Simulation summary

Crystal, Space group, Case, Theory, Remark, Energy of formation [eV/atom], measured
ZrWS₃Te, #156, -, PBE+D3(BJ), -, -0.91, -
CuAlS₂ (copper aluminum disulfide), #194, -, SevenNet-l3i5 (machine-learned potential), -, -0.72, -
In₃GaAl₂N₆, #156, -, PET-OMAD-S (machine-learned potential), -, -0.50, -
SrHgOTe, #63, -, DFT (PBE), -, -1.06, -
InGaS₂, #187, -, PBE+rVV10L, doubtful: it includes the strain energy of another functional's geometry, -0.59, -
Gd₂AlGaO₆, #8, -, DFT (PBEsol), -, -2.79, -
Zr₃Mg, #221, -, PET-OMat-S (machine-learned potential), -, 0.02, -
Mg₃BiPAs₂, #187, -, PBE+D3, doubtful: it includes the strain energy of another functional's geometry, -0.15, -
Ti3C2Si, P63/mmc, -, DFT-LDA, doubtful: it includes the strain energy of another functional's geometry, -0.92, -
Ge₂SbScTe₅, #156, -, MACE-MPA-0 (machine-learned potential), doubtful: it includes the strain energy of another functional's geometry, -0.42, -
Cd₂SeTe, #160, -, r2SCAN meta-GGA, -, -0.64, -
MoRuSe2Te2, P2/m, -, DFT (PBE), -, -0.21, -
CeAsS, #129, -, DFT (PBE), -, -1.56, -
CoCu₇In₄, #164, -, r2SCAN meta-GGA, -, 0.09, -
Mg₃SiGe₂N₆, #159, -, PET-OMat-S (machine-learned potential), -, -0.58, -
NbMnCoGa, F-43m, -, DFT (PBE), doubtful: it includes the strain energy of another functional's geometry, -0.17, -
SrPbTi₂O₆, #121, -, DFT (PBE), -, -2.71, -
Hf₂P₂S, #164, -, PET-OMAD-S+D3(BJ) (machine-learned potential), doubtful: it relaxed to a cell whose proportions differ from the given one's by over 8%, -0.97, -
Fe₃Se₄ (triiron tetraselenide), #12, spins ferromagnetic, DFT (PBEsol), -, -0.31, Fe3Se4 (C2/m): formation enthalpy = -212.2 kJ/mol
L12 Pt₃In, -, -, PBE+rVV10L, -, -0.36, -
HgTiO2Cl2, Pmm2, -, DFT-LDA, doubtful: it includes the strain energy of another functional's geometry, -1.83, -
BiSb₃Te₆, -, two-dimensional (2D) nanosheet, revPBE, doubtful: it includes the strain energy of another functional's geometry, -0.14, -
WReTe₄, -, two-dimensional (2D) nanosheet, DFT (PBE), doubtful, 0.02, -
HfZr₃O₈, #25, -, DFT (PBEsol), doubtful: it includes the strain energy of another functional's geometry, -3.56, -
BaPbHf₂O₆, #123, -, r2SCAN meta-GGA, -, -3.19, -
TaWS₂Se₂, #187, -, r2SCAN meta-GGA, doubtful: it includes the strain energy of another functional's geometry, -0.86, -
Sr₃Hf₃Al₂C₂, #115, -, DFT (PBE), -, 0.10, -
In₄AlAsSb₄, #166, -, PET-OMAD-S (machine-learned potential), -, 0.00, -
Ge₅As₃, #123, P4/mmm order with 58% unlike pairs, DFT (PBE), -, 0.16, -
γ-gallium selenide, #160, -, r2SCAN+D3(BJ), -, -0.68, "GaSe (phase not stated): formation enthalpy = -35 kcal/mol (298 K, combustion calorimetry)"
GeS (germanium monosulfide), #63, -, rev-vdW-DF2, -, -0.36, GeS (Pnma): formation enthalpy = -17 kcal/mol (298 K)
CuTe (copper monotelluride), #216, -, SevenNet-l3i5 (machine-learned potential), -, -0.03, CuTe (Pmmn): formation enthalpy = -6 kcal/mol (298 K)